Pd4Zr3P3 (No. 62) | r²SCAN | interband contribution to ε_2 at 3 eV: 17 | interband contribution to ε_2 at 5 eV: 8.7
IrRuMnSi (No. 216) | r²SCAN | interband contribution to ε_2 at 3 eV: 17 | interband contribution to ε_2 at 5 eV: 13
Ga3Pt5Ba (No. 63) | r²SCAN | interband contribution to ε_2 at 3 eV: 11 | interband contribution to ε_2 at 5 eV: 5.3
NiThSi (No. 109) | r²SCAN | interband contribution to ε_2 at 3 eV: 14 | interband contribution to ε_2 at 5 eV: 8.2
Ir2MnCr (No. 123) | r²SCAN | interband contribution to ε_2 at 3 eV: 31 | interband contribution to ε_2 at 5 eV: 7.9
Zn8Cu6Si (No. 148) | r²SCAN | interband contribution to ε_2 at 0.5 eV: 140 | interband contribution to ε_2 at 0.75 eV: 46 | interband contribution to ε_2 at 1 eV: 27 | interband contribution to ε_2 at 1.25 eV: 24 | interband contribution to ε_2 at 1.5 eV: 21 | interband contribution to ε_2 at 2 eV: 17
Ga2In3Sr3 (No. 63) | r²SCAN | interband contribution to ε_2 at 3 eV: 14 | interband contribution to ε_2 at 5 eV: 4.2
Zn4Ag2Pd2Ba3 (No. 164) | r²SCAN | interband contribution to ε_2 at 0.5 eV: 58 | interband contribution to ε_2 at 0.75 eV: 32 | interband contribution to ε_2 at 1 eV: 20 | interband contribution to ε_2 at 1.25 eV: 20 | interband contribution to ε_2 at 1.5 eV: 19 | interband contribution to ε_2 at 2 eV: 13
Zn2PtRh (No. 225) | r²SCAN | interband contribution to ε_2 at 0.5 eV: 13 | interband contribution to ε_2 at 0.75 eV: 15 | interband contribution to ε_2 at 1 eV: 18 | interband contribution to ε_2 at 1.25 eV: 21 | interband contribution to ε_2 at 1.5 eV: 21 | interband contribution to ε_2 at 2 eV: 20
AgMg4Ba2Ge3 (No. 115) | r²SCAN | interband contribution to ε_2 at 3 eV: 17 | interband contribution to ε_2 at 5 eV: 4.8
In5Te (No. 8) | r²SCAN | interband contribution to ε_2 at 0.5 eV: 91 | interband contribution to ε_2 at 0.75 eV: 75 | interband contribution to ε_2 at 1 eV: 65 | interband contribution to ε_2 at 1.25 eV: 51 | interband contribution to ε_2 at 1.5 eV: 39 | interband contribution to ε_2 at 2 eV: 23
Ag2PtCa4 (No. 166) | r²SCAN | interband contribution to ε_2 at 0.5 eV: 74 | interband contribution to ε_2 at 0.75 eV: 88 | interband contribution to ε_2 at 1 eV: 35 | interband contribution to ε_2 at 1.25 eV: 21 | interband contribution to ε_2 at 1.5 eV: 10 | interband contribution to ε_2 at 2 eV: 6.8